DFT results

crystal; symmetry; case; method; result
MgSc5Ir4; P4/mmm, #123; (110) surface plane, film 8.9 angstroms in thickness; HSE; density of states N(E) averaged over approximately E_F ± 0.2 eV 0.576 states/eV per atom
Si2CGe; Fmm2, #42; (110) surface plane, film 4.9 angstroms in thickness; r²SCAN; calculated band-gap energy 0.4 eV